DFT results

Crystal  Symmetry  Case  Theory  Minimum Zn–O distance at maximum stress among atoms that are neighbors in the unstrained crystal [Å]  Length of the longest original Zn–O bond at the stress maximum [Å]
ZnO  P63mc  wurtzite structure, under a constant hydrostatic pressure of 4 GPa, in tension along [0001], other stresses relaxed, stress and strain counted from the hydrostatic state  r2SCAN  1.98  2.20